{"compound": "FeCo₂NiPd intermetallic", "space_group": "P1̄", "system": "P1̄ ordering, 60% unlike pairs", "method": "r2SCAN", "remark": "doubtful: it includes the strain energy of another functional's geometry", "total energy minus that of the P1̄ configuration in which 80% of pairs are unlike [meV/atom]": 10.60}
{"compound": "titanium tantalum molybdenum carbide Ti₂TaMoC₃", "space_group": "P1̄", "system": "P1̄ ordering, 60% unlike pairs", "method": "HSE06", "remark": "doubtful: it includes the strain energy of another functional's geometry", "total energy minus that of the P1̄ configuration in which 80% of pairs are unlike [meV/atom]": -8.855}